DFT results

4H-SiC (P63mc) doped with beryllium to 3.0×10²¹ cm⁻³ (6.25% of the carbon sites), periodic array of neutral dopants, site beside 4 Si (quasi-cubic), at the undoped r2SCAN lattice, site symmetry 3m, no spin-orbit coupling
functional: HSE06 on r2SCAN geometries
remark: not checked against measurements; another form is close in energy, and other methods may prefer it; the valence band edge is ill-defined
calculated mean energy of the lowest minority-spin impurity band in the gap (above the valence band edge): 0.41 eV
calculated bottom of the lowest minority-spin impurity band in the gap (above the valence band edge): -0.53 eV
calculated top of the lowest minority-spin impurity band in the gap (above the valence band edge): 1.03 eV
filling of the lowest minority-spin impurity band in the gap: 97 %
share on Be of the lowest minority-spin impurity band in the gap: 26 %
share on Be's neighbors of the lowest minority-spin impurity band in the gap: 37 %

amorphous In-Ga oxide (In:Ga = 3:1), In atom (bonded to 6 O at 2.13 to 2.49 Å), defect-free, quenched sample 6
functional: r2SCAN with semicore states
remark: such values missed their lab check, which had only other elements; a learned potential made the glass
quadrupole coupling C_Q of ¹¹⁵In: 272 MHz

Pb-substituted GaN (P63mc, Ga-site dopant fraction 1.39%, dopant density 6.1×10²⁰ cm⁻³), periodic array of neutral dopants, at the undoped r2SCAN lattice, no spin-orbit coupling
functional: LAK on r2SCAN geometries
remark: not checked against measurements
magnetic moment per dopant: 1 μB
magnetic moment on Pb: 0.22 μB
magnetic moment on Pb's neighbors: 0.62 μB

gas-phase oxidative addition Ru(cymene) + H2S → RuH(cymene)(SH), cymene: p-cymene
functional: PBE0-D3(BJ)//ωB97X-D3(BJ) (ωB97X-V for some structures)
remark: the same calculation in ωB97M-V missed its lab check on transition metals' reaction enthalpies
reaction enthalpy at 298 K: -249.1 kJ/mol

second intermediate in the aqueous cleavage of the Si-N bond of Si(NH2)(OH)2-N(SiH3)2 (a cluster model of silicon nitride) by HF with HCl, 3 further explicit waters, etchant at 1 mol/L, its parts already together, associative path; at this point: adduct
functional: ωB97M-V/SMD//B3LYP-D4
Si-N Wiberg bond order (bond to the leaving group): 0.43
intrinsic atomic orbital charge on the central Si: 1.88 e
intrinsic atomic orbital charge on the leaving N: -1.10 e
Si-F Wiberg bond order (new bond): 0.57

wurtzite AlN (space group P63mc), C on N's site next to C on N's site, charge -1, spin 1/2, about Cs symmetry, nucleus: N with 4 Al at 1.88 to 1.92 Å, 3.08 Å from the atom with the most spin, mean of 2 alike
functional: r2SCAN on HSE06 geometries
quadrupole coupling eQVzz/h of ¹⁴N: -0.06 MHz
net spin on the atom (in its Voronoi cell): 0.025 electrons

solute SiF₃-Si(SiH₃)₂GeH₃ in liquid H2O, before any attack on the bond shown by the dash
functional: ωB97M-V/SMD//B3LYP-D4
Si-Si Wiberg bond order (bond to the leaving group): 0.93
intrinsic atomic orbital charge on the central Si: 1.72 e
intrinsic atomic orbital charge on the leaving Si: -0.25 e
HOMO energy: -9.889 eV
LUMO energy (may be a diffuse state): 0.797 eV

Pt(111) (clean surface), surface Pt atom (bonded to 9 Pt, and to Ga of the adsorbate; level with the adsorbate-free surface's top heavy atom; one of 3 alike) beside reacted GaEt3 (split into C2H5Ga (on Pt) and 2 × C2H5 (on Pt)), coverage 0.94 per nm²
functional: r2SCAN ΔSCF on r2SCAN+rVV10 geometries
remark: its lab check passed, but had no case like this; other products may be lower
core-level Pt 4f7/2 binding energy (from the Fermi level, calibrated to one measured line): 71.07 eV
core-level Pt 4f7/2 binding-energy shift (relative to the substrate's own line): 0.01 eV
initial-state part of the Pt 4f7/2 shift (relative to the substrate's own line): -0.29 eV
final-state (screening) part of the Pt 4f7/2 shift (relative to the substrate's own line): 0.30 eV

amorphous In-Ga-Zn oxide (In:Ga:Zn = 1:1:4), Zn atom (bonded to 4 O; 4.00 Å from the defect) at an O vacancy with one H 4.2 Å away (charge -1; as H on metal; the missing O was bonded to 1 In and 3 Zn; the metals nearest to the vacant site are Ga at 1.5 Å, In at 1.8 Å, Zn at 2.5 Å, Zn at 2.6 Å and Zn at 3.3 Å)
functional: r²SCAN
remark: not checked against measurements; a learned potential made the glass; metals trap two of the electrons, and in HSE06 such forms are almost never as stable as charge +1; without the cell's charged background, about 0.2 eV higher per unit of positive charge; with the core hole its sign may differ
initial-state Zn 1s binding-energy shift (relative to its element's mean in the defect-free film): 0.20 eV
initial-state Zn 1s binding-energy shift (relative to the same atom without the defect): -0.12 eV

cubic Y2O3 (space group Ia-3), Ca on Y's site next to Ca on Y's site, charge -1, spin 1/2, on the Y site with 6 O at a mean 2.28 Å and the Y site with 6 O at a mean 2.28 Å, about C1 symmetry, nucleus: O with 2 Y at 2.29 to 2.32 Å and 2 Ca at 2.49 to 2.63 Å, with the most spin
functional: PBEsol on HSE06 geometries
remark: this charge is never the stable one
isotropic ¹⁷O hyperfine coupling a: -18.4 MHz
axial ¹⁷O hyperfine coupling b (A∥ = a + 2b): -79.4 MHz
quadrupole coupling eQVzz/h of ¹⁷O: -9.55 MHz
net spin on the atom (in its Voronoi cell): 0.557 electrons

NH₃(ads) → NH₂(ads) + H(ads) on Mo(321) at a (CH₃)₃CN precoverage of 3.0 nm⁻², 1.67 nm² cell
functional: harmonic transition-state theory on optB88-vdW//rev-vdW-DF2
remark: the same calculation in rev-vdW-DF2 missed its lab check on clean surfaces' barriers; the layer has a lower arrangement that the search missed; counts from the reactant's rearranged layer; the top may be too high, as its layer is in a higher form than the reactant's; the search may have missed a lower arrangement of the layer; any barrier to entering the layer is left out
log10 of the reaction probability per collision from the gas (300 °C, if the layer doesn't block it): -0.6

SiH(NMe2)3 adsorbed on bare MgO(100), coverage 0.71 per nm², intact
functional: r2SCAN+rVV10
deformation energy of the surface: 0.19 eV
deformation energy of the adsorbate: 0.65 eV
interaction energy of the deformed adsorbate and surface: -1.73 eV
nonlocal dispersion term of the adsorption energy: -0.65 eV

unterminated amorphous Al₂O₃, one impact of a neutral 25 eV Ar atom, incident along the normal, on a line that passes 0.83 Å from O 1.5 Å below the top and 1.21 Å from Al 1.9 Å below the top, slab at 0 K
functional: r²SCAN
remark: not checked against measurements; one trajectory, not a mean; a learned potential made the glass
lasting energy change (of the relaxed slab and whatever left it, at rest, over the untouched slab and the free projectile): 1.38 eV

unpassivated Ta(110) surface, reaction BH3 → BH2* + H* (dissociative adsorption), 1.23 nm² cell
functional: r2SCAN+rVV10
remark: not checked against measurements
adsorption energy before reaction (negative if bound): -3.18 eV
reaction energy (from the separated reactants to the product): -3.71 eV
reaction energy (from the separated reactants to the product, at the best site found): -3.92 eV

the aqueous cleavage of the Si-Ge bond of SiH3-GeH3 (a cluster model of SiGe) by water (helped by NH3), 3 further explicit waters, etchant at 1 mol/L, direct path with no adduct
functional: LC-ωPBE-D3(BJ)/SMD//B3LYP-D4
remark: this method missed its lab check; ωB97M-V's barriers for Ge and SiGe are far above those from measured etch rates
Gibbs energy barrier at 25 °C (largest rise from the reactants or any minimum reached first): 74.4 kJ/mol
log10 of the Eyring rate per bond in s⁻¹ (25 °C, 1 mol/L of etchant): -0.2

HI* → H* + I* on NiSi(111) (Ni/Si-terminated) with 6.0 I/nm² preadsorbed, 1.16 nm² cell
functional: harmonic transition-state theory on optB88-vdW//rev-vdW-DF2
remark: the same calculation in rev-vdW-DF2 missed its lab check on clean surfaces' barriers; an adsorbed state may be short-lived
log10 of the forward rate constant in s⁻¹ (200 °C): 4.1
log10 of the forward rate constant in s⁻¹ (300 °C): 5.6
log10 of the forward rate constant in s⁻¹ (400 °C): 6.6

reaction Ta(CH3NCH2)(N(CH3)2)4* → Ta(N(CH3)2)4* + CH3NCH2* on N-terminated ε-TaN(10-11)
functional: rev-vdW-DF2
Ta-N distance in the transition state (breaking bond): 3.26 Å
magnitude of the transition state's imaginary frequency (rigid slab): 38 cm-1
net Bader charge on the adsorbate in the transition state: -0.53 e
zero-point correction to the forward barrier: -0.03 eV

zinc-blende SiC, W atom occupying a Si lattice site, 3C polytype, charge +1, spin 1/2, about D2d symmetry, nucleus: C with 4 Si at 1.88 to 1.89 Å, 3.63 Å from the atom with the most spin, mean of 4 alike
functional: r2SCAN on HSE06 geometries
remark: in a test radical the isotropic part was over 25% off the all-electron value
isotropic ¹³C hyperfine coupling a: -1.12 MHz
axial ¹³C hyperfine coupling b (A∥ = a + 2b): 0.21 MHz

rutile GeO₂ (space group P4₂/mnm), Cr atom occupying a Ge lattice site, charge +1, spin 1/2, about D2h symmetry, nucleus: Ge with 6 O at 1.87 to 1.96 Å, 3.46 Å from the atom with the most spin, mean of 4 alike
functional: r2SCAN on HSE06 geometries
remark: the sign means little, as η is near 1
quadrupole coupling eQVzz/h of ⁷³Ge: -19.0 MHz

rutile TiO₂, Mo atom occupying a Ti lattice site, charge -1, spin 3/2, about D2h symmetry, nucleus: O with 2 Ti at 1.90 to 1.92 Å and 1 Mo at 2.06 Å, 2.06 Å from the atom with the most spin, mean of 4 alike
functional: r2SCAN on HSE06 geometries
remark: in a test radical the isotropic part was over 25% off the all-electron value
isotropic ¹⁷O hyperfine coupling a: 0.14 MHz
axial ¹⁷O hyperfine coupling b (A∥ = a + 2b): 0.98 MHz

hydroxylated wurtzite ZnO(0001), with 5.6 bridging OH per nm², surface O atom (bonded to H and Zn, and to Zn of the adsorbate; donating an H bond to O; 0.6 Å above the adsorbate-free surface's top heavy atom) beside intact adsorbed ZnEt2, coverage 0.92 per nm²
functional: HSE06 ΔSCF on r2SCAN+rVV10 geometries
remark: its lab check passed, but had no case like this; the slab has an unscreened polarization field; the slab's own field lowers the top's lines by roughly 0.2 eV against the substrate's; at best metastable, as a reacted form is lower; a bond of the surface opens
core-level O 1s binding energy (from the vacuum level of the adsorbate-free surface, calibrated to one measured line): 533.77 eV
core-level O 1s binding-energy shift (relative to the substrate's own line): 0.65 eV

(2×1)-reconstructed Si(100) surface with each dimer capped by one OH and one H and all OH on the same side of the row, band of the Si-O stretch of OH bonded to Si (2 modes per cell) at the reacting site before the step O-H* + MoO2Cl2 → O-MoO2Cl* + HCl, 1.2 nm² cell
functional: rev-vdW-DF2
remark: not checked against measurements
infrared intensity (per cell, field normal to the surface): 110 km/mol

reaction Ni(PF3)* → Ni* + PF3* on Ni-terminated δ-Ni2Si(100) (axes b < a < c) precovered with 1.9 PF3 per nm², 1.05 nm² cell
functional: optB88-vdW//rev-vdW-DF2
remark: this method puts whole depositions too far uphill
reaction energy (each species adsorbed separately): 0.02 eV

decomposition of chemisorbed HI into hydrogen and iodine adatoms on Ir(111) pre-covered with 5.8 iodine atoms per nm², 1.03 nm² cell
functional: optB88-vdW//rev-vdW-DF2
remark: the same calculation in rev-vdW-DF2 missed its lab check on clean surfaces' barriers; any barrier to entering the layer is left out
energy of the transition state relative to the gas-phase reactant: -0.69 eV

amorphous In-Ga-Zn-O (In:Ga:Zn = 2:1:1), In atom (bonded to 7 O at 2.13 to 2.62 Å), defect-free, quenched sample 8
functional: LAK on r2SCAN geometries
remark: such values missed their lab check, which had only other elements; a learned potential made the glass
quadrupole coupling C_Q of ¹¹⁵In: -164 MHz

Al(111) (clean surface), F atom (bonded to C; one of 6 alike) of intact adsorbed hexafluoroacetylacetone (enol), coverage 0.91 per nm²
functional: r2SCAN on r2SCAN+rVV10 geometries
Bader charge of F (ground state): -0.67 e
range of the initial-state F 1s shifts over the like atoms (highest less lowest): 0.49 eV

amorphous oxide of In and Zn in the atomic ratio 1:3, O atom (bonded to 1 In and 3 Zn; 2.97 Å from the defect) at an O vacancy (charge +2; the missing O was bonded to 2 In and 2 Zn; nearest metals Zn at 2.1 Å, Zn at 2.5 Å, In at 2.5 Å, Zn at 2.9 Å and In at 2.9 Å)
functional: r²SCAN
remark: not checked against measurements; a learned potential made the glass; includes a lasting rearrangement of the glass; without the cell's charged background, about 0.2 eV higher per unit of positive charge; with the core hole its sign may differ
initial-state O 1s binding-energy shift (relative to its element's mean in the defect-free film): 0.66 eV
initial-state O 1s binding-energy shift (relative to the same atom without the defect): 0.23 eV

V_O defect in the interface region of a-Hf₀.₅Zr₀.₅O₂ on a-SiO₂, 1.2 Å into the amorphous Hf0.5Zr0.5O2 from interface 1, total charge 0, reaction: the O vacancy + H2 → 2 H on its cations
functional: HISS + transition-state theory with a kT/h prefactor
remark: one path at one site in one model; may include a change elsewhere in the stack; the start differs between HSE06 and r2SCAN; not checked against measurements
log10 of the zero-point-corrected forward rate per second (at 125 °C): 6.4
log10 of the zero-point-corrected forward rate per second (at 400 °C): 9.3

isolated Y adatom on fully H-terminated diamond(111), one H per top C atom
functional: transition-state theory on HSE06//r2SCAN+rVV10
remark: the same calculation in r2SCAN+rVV10 missed its lab check on barriers; the prefactor is assumed, and may be tenfold off; only a scale, as the barrier is under 3 kT
rate per path of hopping in the easiest direction (25 °C): 3.9e+12 s⁻¹
rate per path of hopping in the easiest direction (100 °C): 5.4e+12 s⁻¹
rate per path of hopping in the easiest direction (250 °C): 8.4e+12 s⁻¹
rate per path of hopping in the easiest direction (400 °C): 1.1e+13 s⁻¹

amorphous In-Ga-Zn-O (In:Ga:Zn = 3:2:1), O atom (neighbours Ga at 1.83 Å (which has 4 O), Ga at 1.88 Å (4 O), Ga at 1.92 Å (5 O); 2.4 Å from the defect) at an O vacancy (charge 0; the missing O was bonded to 2 In and 2 Ga; nearest metals In at 1.9 Å, Ga at 2.2 Å, In at 2.3 Å, Ga at 2.4 Å and In at 2.9 Å), 1 eV broadening, energy scale calibrated to ZnO's measured peak
functional: r2SCAN with half a core hole
remark: such values missed their lab check; a learned potential made the glass
onset of the O K-edge absorption (where the cross-section reaches 0.25 Mb): 532.82 eV
centroid of the O K-edge absorption (over 528 to 548 eV): 539.30 eV
peak energy of the O K-edge absorption (1st of 2 peaks): 537.8 eV
peak energy of the O K-edge absorption (2nd of 2 peaks): 541.3 eV

Au(H) Σ11 (113)/[11̄0] symmetric tilt grain boundary, fcc Au host with H at the boundary, most stable interstitial site, one solute atom per 0.71 nm²
functional: r²SCAN
remark: this method missed its lab check
segregation energy from an interstitial site in bulk Au (negative if bound): -0.24 eV

GaAs, Si-Si pair (Si_As–Si_As), charge -1, spin 1/2, about C2v symmetry, nucleus: Ga with 1 Si at 2.41 Å and 3 As at 2.46 to 2.49 Å, 2.41 Å from the atom with the most spin, mean of 2 alike
functional: DD-PBE0 on HSE06 geometries
remark: probably depends on the cell's size; the isotropic part lacks core polarization
isotropic ⁶⁹Ga hyperfine coupling a: 46.7 MHz
axial ⁶⁹Ga hyperfine coupling b (A∥ = a + 2b): 12.5 MHz